formula, case, theory, remark, result
gallium at the Σ5 (001) twist grain boundary in face-centered cubic copper, one impurity atom per 0.64 nm², r2SCAN meta-GGA, only its sign was checked against measurements, Rice-Wang change in the work of separation per solute atom (negative if embrittling) (solute at its most stable site on either fracture surface) -0.29 eV; change in the work of separation per area (solute at its most stable site on either fracture surface) -0.07 J/m²
Ga at the Mo(110)/TiN(001) coincidence interface, "areal solute density 1/0.84 nm⁻², commensurate 12:10 surface cells, θ = 26.2°, ε(TiN) = -1.9%, -4.1%", DFT (PBEsol), "the same calculation in r2SCAN missed its lab check; an idealized interface, with no sites tried inside the TiN; the fracture surfaces are metastable", Rice-Wang change in the work of separation per solute atom (negative if embrittling) (solute on the Mo fracture surface) -1.82 eV
Co at a Ni site of the [-111] Σ7 (321) symmetric tilt grain boundary in NiAl with the CsCl structure, one impurity atom per 0.92 nm², RPBE, not checked against measurements, Rice-Wang change in the work of separation per solute atom (negative if embrittling) (solute at its most stable site on either fracture surface) 0.09 eV
S substituting for Mo at the tetragonal MoSi2(110)/N-terminated WC-type TaN(0001) coincidence interface, "areal solute density 1/0.71 nm⁻², commensurate 4:9 surface cells, θ = 0.1°, ε(TaN) = 2.8%, 2.5%", DFT (PBEsol), "the same calculation in r2SCAN missed its lab check; an idealized interface, with no sites tried inside the TaN; the fracture surfaces are metastable", Rice-Wang change in the work of separation per solute atom (negative if embrittling) (solute on the TaN fracture surface) -2.85 eV
substitutional Mn on Si sites at the Σ11 (113)[1-10] symmetric tilt grain boundary of fluorite-type NiSi2, one impurity atom per 0.72 nm², DFT (PBEsol), not checked against measurements; the cut leaves faces that lie above the crystal's plain ones, Rice-Wang change in the work of separation per solute atom (negative if embrittling) (solute left where the cleavage finds it) 1.64 eV
P-for-Al substitution at the Σ5 (210)[001] symmetric tilt grain boundary in RuAl of CsCl type, one impurity atom per 1.19 nm², DFT (PBEsol), not checked against measurements, Rice-Wang change in the work of separation per solute atom (negative if embrittling) (solute at its most stable site on either fracture surface) 0.32 eV
germanium at the Σ9 (221)[1-10] symmetric tilt grain boundary in fcc rhodium, one impurity atom per 0.87 nm², r2SCAN meta-GGA, only its sign was checked against measurements; the host has moments that may be an artifact, Rice-Wang change in the work of separation per solute atom (negative if embrittling) (solute at its most stable site on either fracture surface) -0.97 eV; change in the work of separation per area (solute at its most stable site on either fracture surface) -0.18 J/m²
In at the Cu(111)/Al-terminated wurtzite AlN(0001) coincidence interface, "areal solute density 1/0.72 nm⁻², commensurate 13:9 surface cells, θ = 13.9°, ε(AlN) = -2.2%, -2.2%", r2SCAN meta-GGA, "this method missed its lab check; an idealized interface, with no sites tried inside the AlN; the conductor would break within itself first", Rice-Wang change in the work of separation per solute atom (negative if embrittling) (solute on the Cu fracture surface) -1.00 eV; change in the work of separation per area (solute on the Cu fracture surface) -0.22 J/m²
In at the (10-13)[1-210] symmetric tilt grain boundary in hcp Ru, one solute atom per 0.67 nm², RPBE, only its sign in r2SCAN was checked against measurements, Rice-Wang change in the work of separation per solute atom (negative if embrittling) (solute at its most stable site on either fracture surface) -1.84 eV
Mg solute at the Σ3 (111)[1-10] STGB in fcc Ir, one impurity atom per 0.77 nm², RPBE, only its sign in r2SCAN was checked against measurements, Rice-Wang change in the work of separation per solute atom (negative if embrittling) (solute at its most stable site on either fracture surface) -0.47 eV
Pd at the Σ5 (001) twist grain boundary in bcc Mo, one solute atom per 0.99 nm², r2SCAN meta-GGA, only its sign was checked against measurements, Rice-Wang change in the work of separation per solute atom (negative if embrittling) (solute left where the cleavage finds it) -0.82 eV; change in the work of separation per area (solute left where the cleavage finds it) -0.13 J/m²
"Sn on an interfacial Si site (coincidence interface, Si-terminated CoSi2(111) / Ru(0001))", "interfacial solute density of one atom per 0.86 nm², 7:13 surface cells in coincidence at 5.2°, ruthenium layer strained by 2% and 2%", RPBE, "the same calculation in r2SCAN missed its lab check; an idealized interface, with no sites tried inside the Ru; the conductor would break within itself first", Rice-Wang change in the work of separation per solute atom (negative if embrittling) (solute on the CoSi2 fracture surface) -1.21 eV
substitutional Ru (for Al) at the NiAl(110)‖Ta(110) coincidence interface with bcc Ta, "interfacial solute density of one atom per 0.70 nm², 2:3 surface cells in coincidence at 0°, tantalum layer strained by 0.1% and 0.1%", DFT (PBEsol), "the same calculation in r2SCAN missed its lab check; an idealized interface, with no sites tried inside the Ta; the conductor would break within itself first", Rice-Wang change in the work of separation per solute atom (negative if embrittling) (solute on the NiAl fracture surface) 1.02 eV
substitutional Cr on the Rh site at the Σ3 (111)[1-10] symmetric tilt grain boundary of CsCl-type RhAl, one impurity atom per 0.61 nm², RPBE, not checked against measurements; the fracture surfaces are metastable, Rice-Wang change in the work of separation per solute atom (negative if embrittling) (solute at its most stable site on either fracture surface) -0.64 eV
Mn-for-Si substitution at the (101) twin interface in TiSi2 with the C54 structure, "one solute atom per 0.80 nm², Miller indices for the setting with short a, intermediate b and long c", DFT (PBEsol), not checked against measurements, Rice-Wang change in the work of separation per solute atom (negative if embrittling) (solute at its most stable site on either fracture surface) -0.45 eV
Zr at the Ir(111)/TiN(111) coincidence interface with Ti-terminated TiN, "areal solute density 1/1.02 nm⁻², commensurate 16:13 surface cells, θ = 13.9°, ε(TiN) = 0.8%, 0.8%", RPBE, "the same calculation in r2SCAN missed its lab check; an idealized interface, with no sites tried inside the TiN; the conductor would break within itself first", Rice-Wang change in the work of separation per solute atom (negative if embrittling) (solute on the Ir fracture surface) -0.53 eV
P at the Ir(111)/N-terminated wurtzite AlN(000-1) coincidence interface, "areal solute density 1/0.77 nm⁻², commensurate 4:3 surface cells, θ = 30°, ε(AlN) = 1%, 1%", RPBE, "the same calculation in r2SCAN missed its lab check; an idealized interface, with no sites tried inside the AlN; the fracture surfaces are metastable", Rice-Wang change in the work of separation per solute atom (negative if embrittling) (solute on the Ir fracture surface) -1.78 eV
"NiAl(110)/SiO2(0001) coincidence interface (α-quartz, O-terminated), Ta on Al site", "areal solute density 1/1.74 nm⁻², commensurate 15:8 surface cells, θ = 30°, ε(SiO2) = 2.9%, 0.8%", r2SCAN meta-GGA, "this method missed its lab check; an idealized interface, with no sites tried inside the SiO2; the partner has distorted; the fracture surfaces are metastable; the conductor would break within itself first; the bare oxygen-rich face may have a lower form", Rice-Wang change in the work of separation per solute atom (negative if embrittling) (solute on the NiAl fracture surface) 0.77 eV; change in the work of separation per area (solute on the NiAl fracture surface) 0.07 J/m²
Sn-doped Σ5 (310)[001] symmetric tilt grain boundary of bcc W, one impurity atom per 0.79 nm², DFT (PBEsol), only its sign in r2SCAN was checked against measurements, Rice-Wang change in the work of separation per solute atom (negative if embrittling) (solute at its most stable site on either fracture surface) -2.86 eV
Cu substituting for Al at the coincidence interface of NiAl(110) with Ta-terminated WC-type TaN(0001), "one solute atom per 1.51 nm², matched at 13:20 surface cells, rotated by 16.1°, TaN strained by 1.5% and -0.6%", r2SCAN meta-GGA, "this method missed its lab check; an idealized interface, with no sites tried inside the TaN; the host has moments that may be an artifact; the conductor would break within itself first", Rice-Wang change in the work of separation per solute atom (negative if embrittling) (solute on the TaN fracture surface) 1.85 eV; change in the work of separation per area (solute on the TaN fracture surface) 0.20 J/m²
interstitial N at the coincidence interface of C54 TiSi2(001) with Si-terminated 3C-SiC(111), "a single solute atom per 0.59 nm², 3:7 in-plane cell ratio, misoriented by 10.7°, SiC strained 1.6%/1%, shortest axis taken as a and longest as c", RPBE, "the same calculation in r2SCAN missed its lab check; an idealized interface, with no sites tried inside the SiC; may depend strongly on the coverage", Rice-Wang change in the work of separation per solute atom (negative if embrittling) (solute on the TiSi2 fracture surface) 0.04 eV
W at the coincidence interface of Cu(111) with N-terminated TiN(111), "one solute atom per 0.66 nm², matched at 4:3 surface cells, rotated by 30°, TiN strained by -2.4% and -2.4%", DFT (PBEsol), "the same calculation in r2SCAN missed its lab check; an idealized interface, with no sites tried inside the TiN; the two sides sheared, so it depends on the coverage", Rice-Wang change in the work of separation per solute atom (negative if embrittling) (solute on the Cu fracture surface) 2.04 eV
"RhAl(110)/SiO2(0001) coincidence interface (α-quartz, O-terminated), Co on Al site", "areal solute density 1/1.25 nm⁻², commensurate 10:6 surface cells, θ = 0°, ε(SiO2) = 0.9%, -1.1%", r2SCAN meta-GGA, "this method missed its lab check; an idealized interface, with no sites tried inside the SiO2; the partner has distorted; the conductor would break within itself first; the fracture surfaces are metastable; the bare oxygen-rich face may have a lower form", Rice-Wang change in the work of separation per solute atom (negative if embrittling) (solute on the RhAl fracture surface) -0.80 eV; change in the work of separation per area (solute on the RhAl fracture surface) -0.10 J/m²
Al at the coincidence boundary between Ru (0001) and WC-prototype TaN (0001) terminated by N, "areal solute density 1/1.01 nm⁻², commensurate 16:13 surface cells, θ = 13.9°, ε(TaN) = 2.2%, 2.2%", r2SCAN meta-GGA, "this method missed its lab check; an idealized interface, with no sites tried inside the TaN; the fracture surfaces are metastable", Rice-Wang change in the work of separation per solute atom (negative if embrittling) (solute on the Ru fracture surface) -0.07 eV; change in the work of separation per area (solute on the Ru fracture surface) -0.01 J/m²